Q: What does r2SCAN meta-GGA give for a Hf-on-W substitution in scheelite-type barium tungstate [I4₁/a, no. 88] (1/8 substitution)?
A: The lattice constant a is 5.673 Å, the lattice constant c is 12.63 Å, the mean distance from the doped site to its 4 nearest neighbours is 1.955 Å and the change in volume per atom is 0.619 %.

Q: What does BEEF-vdW give for Cu substituting for Rh (site 1 of 2) in Ti6Rh7Al16 [Fm-3m] (1 in 7)?
A: The density of states within about 0.4 eV of the Fermi level is 0.465 states/eV per atom.

Q: What does DFT-LDA give for a Hf-on-Al substitution (12-fold site) in Fe₅Al₈ [I4̄3m, no. 217] (1/16 substitution)?
A: The density of states within about 0.4 eV of the Fermi level is 0.692 states/eV per atom, the spin polarisation near the Fermi level is -49.01 %, the net spin moment of the cell is 13.92 μB and the largest spin moment on one atom is 1.668 μB.

Q: What does rev-vdW-DF2 give for Bi substituting for Nb in Nb2WMoSe8 [P-6m2] (1 in 6)?
A: The density of states within about 0.4 eV of the Fermi level is 0.354 states/eV per atom.